Q: What does a collision-limit estimate on ωB97M-V//PBE0-D3(BJ) give for the gas-phase reaction Cr(dmap)3 → Cr(dmap)2 + dmap (dmap: 1-dimethylamino-2-propoxo) (remark: not checked against measurements)?
A: The log10 of the upper limit to the high-pressure-limit rate constant (s⁻¹) at 200 °C is -9.2, the log10 of the upper limit to the high-pressure-limit rate constant (s⁻¹) at 300 °C is -3.7 and the log10 of the upper limit to the high-pressure-limit rate constant (s⁻¹) at 400 °C is 0.2.